Computed values

hybrid DFT (HSE06) predicts that a (101)-oriented surface of zinc silicate (space group No. 121) (8.1 Å film) has a surface energy σ of 0.68 J/m2.
DFT (r2SCAN) gives a (11-20)-oriented surface of Sc₂O (space group No. 164) (6.4 Å film) a mean nearest-neighbour distance of 2.114 Å, a z_max − z_min of the slab's atomic positions of 4.799 Å and a closest atom–atom distance of 2.036 Å.
r2SCAN+rVV10 gives the point defect Co_Pt in PtZn₃ (space group No. 59) (1 in 8) a substitutional energy of 1.79 eV.
HSEsol predicts that the point defect N_O (next to 1 Ru and 2 W) in RuWO₅ (space group No. 38) (under -0.75% of biaxial strain in the (100) plane (on the ordered crystal's own axes), 20% N) has a DOS within ~0.4 eV of E_F of 0.144 states/eV per atom.
hybrid DFT (HSE06) predicts that a (110)-oriented surface of TiTa₂NbC₄ (space group No. 99) (6.6 Å film) has a calculated VBM–CBM gap of 0.00 eV.
DSH predicts that Pt substituting for Sc in wolframite-type ScTaO4 (space group P2/c) (25% Pt) has a calculated widest band gap in the vicinity of the Fermi level of 2.621 eV, a calculated energy of the lowest unoccupied state relative to the highest occupied state of 2.621 eV, a net spin magnetic moment per cell of 1 Bohr magnetons and a largest on-site spin moment of 0.635 Bohr magnetons.
DFT (r2SCAN) gives a (101)-oriented surface of Mg₂Au₃Bi (space group No. 123) (9.5 Å film) a mean nearest-neighbour distance of 2.776 Å, a z_max − z_min of the slab's atomic positions of 8.027 Å and a closest atom–atom distance of 2.691 Å.
hybrid DFT (HSE06) predicts that a (100)-oriented surface of Zr₈Cu (space group No. 139) (9.5 Å film) has a DOS within ~0.2 eV of E_F of 0.869 states/eV per atom.
DFT (r2SCAN) predicts that the neutral point defect V_As (site 1 of 4) in Ga₄BAs₄Sb (space group No. 160) (40-atom cell) (remark: doubtful: the moment doesn't fit the electron count, so bands are partly filled on this k-mesh) has a net spin magnetic moment per cell of 0.670 Bohr magnetons and a largest on-site spin moment of 0.064 Bohr magnetons.
PET-MAD-S 1.6 (machine-learned potential) gives the neutral point defect V_C in Ti₄C₂PSe (space group No. 187) (32-atom cell, from the pure elements) a ΔE_f of 2.78 eV.
DFT (PBEsol) predicts that the neutral point defect V_Au in AuAg₂In (space group No. 123) (32-atom cell) has a DOS within ~0.4 eV of E_F of 0.313 states/eV per atom.
DFT (PBEsol) predicts that a (010)-oriented surface of Hf₅Zn (space group No. 65) (12.9 Å film) has an E_vac − E_F of 4.07 eV.
DFT (LDA) predicts that the point defect Mn_Fe (site 2 of 2) in Fe₃Pt₄Cu (space group No. 123) (16.7% Mn) has a DOS within ~0.4 eV of E_F of 0.953 states/eV per atom, a DOS spin polarization near E_F of -4.47 %, a net spin magnetic moment per cell of 18.19 Bohr magnetons and a largest on-site spin moment of 2.702 Bohr magnetons.
r2SCAN+D3(BJ) predicts that the neutral point defect V_Ru in Ru₂Cl₅I (space group No. 38) (32-atom cell) has a DOS within ~0.4 eV of E_F of 0.797 states/eV per atom.
DFT (r2SCAN) gives a (11-20)-oriented surface of Au₂CuSn₃ (space group No. 182) (11.1 Å film) an E_vac − E_F of 4.48 eV.
hybrid DFT (HSE06) predicts that a (100)-oriented surface of Rh₄NiZn (space group No. 12) (13.0 Å film) (remark: doubtful: it includes the strain energy of another functional's geometry) has a surface energy σ of 1.80 J/m2.